| crystal | symmetry | case | theory | remark | result |
|---|---|---|---|---|---|
| Ga + Hg system (two neutral atoms in free space) | - | lowest electronic state found, classical scattering, repulsive part of the potential, vs. center-of-mass energy | scalar-relativistic PBE0 | not checked against measurements | MTCS at 100 eV 4.82 Å²; MTCS at 300 eV 3.12 Å²; MTCS at 1000 eV 1.75 Å²; MTCS at 3000 eV 0.972 Å² |
| gallium monoarsenide | P63mc | slip by 1/3[-12-10] on the (10-10) plane, interlayer distance across the slip plane: 2.31 Å | PBEsol on r2SCAN geometries | not checked against measurements | γ_usf, relaxed parallel as well as perpendicular to the slip plane 1005 mJ/m² |